According to GAM, CeLiGe (space group No. 194) has a total magnetic moment per atom of 0.4 μ_B/atom.
According to HSE06, Ni2SnO4 (space group No. 227) (remark: not the ground state) has a total magnetic moment per atom of 0.6 μ_B/atom.
As measured, unstrained CrCo2Al (Fm-3m) has a saturation moment per atom of 0.388 μB (at 4.2 or 5 K). At the PBEsol level, CrCo2Al (space group Fm-3m) (+2% biaxial strain in the (001) plane) shows a total magnetic moment per atom of 0.8 μ_B/atom.
At the r2SCAN+rVV10 level, Cu2CoGeSe4 (space group No. 121) shows a total magnetic moment per atom of 0.0 μ_B/atom.